First-principles data

Within PBEsol, Al8P7As [P3m1] is found to have a theoretical band gap E_g of 1.52 eV.